Computed values

## elementary step N2H4* → NH2NH* + H* on NH-covered Mo(110) with 7.1 preadsorbed NH per nm², 1.12 nm² cell
optB88-vdW//rev-vdW-DF2 results
remark: the same calculation in rev-vdW-DF2 missed its lab check on clean surfaces' barriers; the layer has a lower arrangement that the search missed; the layer rearranges into a higher form than its reference, and a lower one may exist; the search may have missed a lower arrangement of the layer; any barrier to entering the layer is left out
energy of the transition state relative to the gas-phase reactant: -0.38 eV